Computed values

Q: What does SevenNet-0 (machine-learned potential) give for monoclinic AgTa3W4 (No. 6) (-0.5% uniaxial strain along [010])?
A: The average volume per atom is 16.9 Å³ per atom.

Task: estimate the EAM (force field) result for fluorite-type Al2Cu (Fm-3m) (-1.5% biaxial strain in the (001) plane) (remark: without LO-TO splitting).
Answer: highest-frequency Γ mode without LO–TO splitting 344 cm-1

Task: estimate the optB88-vdW result for 2H-tungsten ditelluride.
Answer: minimum optical phonon frequency ω_min at the Γ point (imaginary modes negative) 16.40 cm-1

Task: estimate the DFT (PBEsol) result for rhombohedral CSiV2 (No. 166).
Answer: DOS near E_F (about ±0.2 eV) 0.959 states/eV per atom and mean magnitude of the group velocity on the Fermi surface 2.877 10⁵ m/s